transition-state theory on PBEsol with r2SCAN+rVV10's prefactor gives a single Ni adatom on Au(111) (remark: the same calculation in r2SCAN+rVV10 missed its lab check on barriers) an adatom hop rate per path along the easy diffusion direction at 25 °C of 7.7e+09 s⁻¹, an adatom hop rate per path along the easy diffusion direction at 100 °C of 2.6e+10 s⁻¹ and an adatom hop rate per path along the easy diffusion direction at 250 °C of 1e+11 s⁻¹.
transition-state theory on PBEsol with r2SCAN+rVV10's prefactor gives one adsorbed V atom on an Al(111) substrate (remark: the same calculation in r2SCAN+rVV10 missed its lab check on barriers) an adatom hop rate per path along the easy diffusion direction at 25 °C of 3.5e+10 s⁻¹ and an adatom hop rate per path along the easy diffusion direction at 100 °C of 8.2e+10 s⁻¹.
transition-state theory on r2SCAN+rVV10 predicts that Ni/Cu(100) (single adatom, 3% biaxial tensile strain) (remark: not checked against measurements) has an adatom hop rate per path along the easy diffusion direction at 25 °C of 1.0 s⁻¹, an adatom hop rate per path along the easy diffusion direction at 100 °C of 360 s⁻¹, an adatom hop rate per path along the easy diffusion direction at 250 °C of 280000 s⁻¹ and an adatom hop rate per path along the easy diffusion direction at 400 °C of 1.1e+07 s⁻¹.
transition-state theory on r2SCAN+rVV10 with PBEsol's prefactor gives an Au monomer on Ru(10-10) (remark: this method missed its lab check on barriers; the slab's magnetism may be an artefact) an adatom hop rate per path along the easy diffusion direction at 25 °C of 6.4e+08 s⁻¹, an adatom hop rate per path along the easy diffusion direction at 100 °C of 3.6e+09 s⁻¹, an adatom hop rate per path along the easy diffusion direction at 250 °C of 2.5e+10 s⁻¹ and an adatom hop rate per path along the easy diffusion direction at 400 °C of 7.4e+10 s⁻¹.
transition-state theory on r2SCAN+rVV10 with PBEsol's prefactor predicts that a single Ru adatom on Rh(111) under 3% of biaxial compression (remark: not checked against measurements; the slab's magnetism may be an artefact; only a scale, as the barrier is under 3 kT) has an adatom hop rate per path along the easy diffusion direction at 250 °C of 1.4e+11 s⁻¹ and an adatom hop rate per path along the easy diffusion direction at 400 °C of 2.6e+11 s⁻¹.
transition-state theory on PBEsol with r2SCAN+rVV10's prefactor predicts that a single Pt adatom on monolayer h-BN under 1.5% of biaxial tension (remark: the same calculation in r2SCAN+rVV10 missed its lab check on barriers) has an adatom hop rate per path along the easy diffusion direction at 25 °C of 0.040 s⁻¹, an adatom hop rate per path along the easy diffusion direction at 100 °C of 22 s⁻¹, an adatom hop rate per path along the easy diffusion direction at 250 °C of 29000 s⁻¹ and an adatom hop rate per path along the easy diffusion direction at 400 °C of 1.6e+06 s⁻¹.
transition-state theory on RPBE predicts that an In monomer on Ni(111) (remark: the same calculation in r2SCAN+rVV10 missed its lab check on barriers; only a scale, as the barrier is under 3 kT) has an adatom hop rate per path along the easy diffusion direction at 25 °C of 2.7e+11 s⁻¹, an adatom hop rate per path along the easy diffusion direction at 100 °C of 3.3e+11 s⁻¹, an adatom hop rate per path along the easy diffusion direction at 250 °C of 4.2e+11 s⁻¹ and an adatom hop rate per path along the easy diffusion direction at 400 °C of 4.8e+11 s⁻¹.
transition-state theory on r2SCAN+rVV10 gives a S monomer on Re(0001) (remark: this method missed its lab check on barriers) an adatom hop rate per path along the easy diffusion direction at 25 °C of 10000 s⁻¹, an adatom hop rate per path along the easy diffusion direction at 100 °C of 590000 s⁻¹, an adatom hop rate per path along the easy diffusion direction at 250 °C of 6e+07 s⁻¹ and an adatom hop rate per path along the easy diffusion direction at 400 °C of 7.8e+08 s⁻¹.